rocksalt vanadium monohydride by r2SCAN → E_f -0.20 eV atom⁻¹
orthorhombic GaPt2Zr2Sb (space group No. 26) by r2SCAN → E_f -0.94 eV atom⁻¹
LaMg2Pd (space group Cmcm) by r²SCAN+rVV10 → E_f -0.52 eV atom⁻¹
monoclinic LuNaO2 (space group No. 12) by PBEsol → E_f -2.84 eV atom⁻¹
rhombohedral Al2YLaO6 (space group No. 155) by r2SCAN → E_f -3.60 eV atom⁻¹
rhombohedral ThBi2O5 (space group No. 166) by r²SCAN+rVV10 → E_f -2.36 eV atom⁻¹
monoclinic TaLaO2F4 (space group No. 12) by r²SCAN+rVV10 → E_f -3.77 eV atom⁻¹
tetragonal NiNdSb (space group No. 129) by r2SCAN → E_f -0.87 eV atom⁻¹